With DFT-HSE06, we obtain for the (010) face of ordered Hf$_{0.5}$Ti$_{0.5}$O$_2$ in P2$_1$/m (film 3.6 angstroms in thickness) a theoretical band gap E$_g$ of 5.43 eV. In experiments on Hf0.5Ti0.5O2 (orthorhombic, Pbcn), the optical gap is 3.42 eV (film, annealed, indirect allowed transition, XPS Hf:Ti 0.38:0.62, optical absorption). With DFT-r2SCAN, we obtain for antifluorite dipotassium telluride a theoretical band gap E$_g$ of 2.59 eV.